Calculated properties

Within binary-encounter-Bethe (BEB) theory on G0W0 levels//ωB97X-D3(BJ), gaseous AsH2(NEt2) (name: (diethylamino)arsine) (remark: this method missed its lab check) is found to have a maximum total EI cross section of 19.3 Å². gaseous Rh(NMe2)3 (name: tris(dimethylamido)rhodium) was studied in binary-encounter-Bethe (BEB) theory on G0W0 levels//ωB97X-D3(BJ) (remark: not checked against measurements), where its maximum total EI cross section equals 35.2 Å² and its electron energy at the peak of the ionisation cross section equals 72 eV.